Calculated properties

crystal & space group & theory & result \\
\hline
Ga1 N1 Pd1 Sr2 & P2₁/m, monoclinic & DFT-r2SCAN & C46 4.9 GPa \\
Ag1 Ca2 La1 Se4 & P2/m, monoclinic & r²SCAN+rVV10 & C46 5.1 GPa \\
C1 Mo1 Si2 W1 Y2 & Cm, monoclinic & DFT-r2SCAN & C11 283 GPa; C12 133 GPa; C13 80.2 GPa; C22 201 GPa; C23 99.4 GPa; C33 253 GPa \\
Fe(C₄H₄N₈)(SCN)₂·2H₂O & P1̄, triclinic & r²SCAN+rVV10 & C11 44.5 GPa; C12 17.0 GPa; C13 28.1 GPa; C22 41.4 GPa; C23 50.7 GPa; C33 86.7 GPa \\
Co1 Cr1 Pt1 V1 & Pmmm, orthorhombic & DFT-r2SCAN & C11 196 GPa; C12 75.3 GPa; C13 144 GPa; C22 195 GPa; C23 121 GPa; C33 269 GPa \\
C₈H₆ClN₃O & P1̄, triclinic & r²SCAN+rVV10 & C45 -1.5 GPa; C46 1.3 GPa; C56 -2.0 GPa \\
Ca3 Ir3 La2 O14 & C2/m, monoclinic & DFT-r2SCAN & C44 72.2 GPa; C55 73.7 GPa; C66 77.1 GPa; C15 -16.2 GPa; C25 11.8 GPa; C35 -4.1 GPa \\
Ag4 Hg1 S7 Si2 & Cc, monoclinic & DFT-r2SCAN & C44 15.0 GPa; C55 15.2 GPa; C66 11.5 GPa; C15 6.6 GPa; C25 1.7 GPa; C35 4.5 GPa \\